First-principles data

MACE-MPA-0 (machine-learned potential) predicts that Co5Pt3SiGe3 in P3m1 has a minimum optical phonon frequency ω_min at the Γ point (imaginary modes negative) of 51.93 cm^-1.

rigid-ion Morse (force field) predicts that α-LiAlO2 in R-3m (+2.4% strain applied along the [1-100] axis) has a minimum optical phonon frequency ω_min at the Γ point (imaginary modes negative) of 269.9 cm^-1.

PET-OMat-S (machine-learned potential) predicts that HfTiN in Pm has a minimum optical phonon frequency ω_min at the Γ point (imaginary modes negative) of 81.28 cm^-1.

SevenNet-0 (machine-learned potential) predicts that ordered NbAs0.5P0.5 in Imm2 has a minimum optical phonon frequency ω_min at the Γ point (imaginary modes negative) of 73.05 cm^-1.

Stillinger-Weber (force field) predicts that a 2D sheet of MoSeTe (uniaxial strain ε_xx = +1.5%, x ∥ shortest lattice vector) has a minimum optical phonon frequency ω_min at the Γ point (imaginary modes negative) of 136.3 cm^-1.

Measurements on unstrained BN (zincblende, F-43m) find an electronic permittivity of 4.5. r²SCAN gives w-BN in P63mc (+1% strain applied along the [0001] axis) a minimum optical phonon frequency ω_min at the Γ point (imaginary modes negative) of 485.5 cm^-1 and an average high-frequency dielectric constant of 4.477.

PET-OMat-S (machine-learned potential) gives AuInSn in P3m1 (remark: doubtful: it relaxed to a cell whose proportions differ from the given one's by over 8%) a minimum optical phonon frequency ω_min at the Γ point (imaginary modes negative) of 71.80 cm^-1.

PBE+U gives TiSiO4 in Cmmm a minimum optical phonon frequency ω_min at the Γ point (imaginary modes negative) of 167.5 cm^-1.

PET-OMat-S (machine-learned potential) predicts that Al3In in I4/mmm (+2% biaxial strain in the (001) plane) has a minimum optical phonon frequency ω_min at the Γ point (imaginary modes negative) of 122.3 cm^-1.

GGA-PBEsol gives a 2D sheet of PbSe (biaxially strained in plane by +4.8%) a minimum optical phonon frequency ω_min at the Γ point (imaginary modes negative) of -47.06 cm^-1.

MACE-MPA-0 (machine-learned potential) predicts that SrBiCuS3 in Cmcm has a minimum optical phonon frequency ω_min at the Γ point (imaginary modes negative) of 25.05 cm^-1.

GGA-PBEsol predicts that SrRu2As2 in I4/mmm has a minimum optical phonon frequency ω_min at the Γ point (imaginary modes negative) of 102.9 cm^-1.

GGA-PBEsol predicts that Li2NaPb in Fm-3m has a minimum optical phonon frequency ω_min at the Γ point (imaginary modes negative) of 132.8 cm^-1.

PET-OMat-S (machine-learned potential) gives ordered In0.5Ga0.5N in R3m a minimum optical phonon frequency ω_min at the Γ point (imaginary modes negative) of 107.2 cm^-1.

PET-OMAD-S (machine-learned potential) predicts that Cd4Zn2S5Te in P3m1 (under 2 GPa pressure) has a minimum optical phonon frequency ω_min at the Γ point (imaginary modes negative) of 21.04 cm^-1.

PET-OMat-S (machine-learned potential) predicts that a sheet of NbSSe (+1% biaxial strain in its plane) has a minimum optical phonon frequency ω_min at the Γ point (imaginary modes negative) of 154.0 cm^-1.